Compound & Symmetry & Functional & Density of states at the Fermi level with spin-orbit coupling [per eV per atom] \\
\hline
Ni2ZrSb & P6_3/mmc & DFT (r2SCAN) & 0.70 \\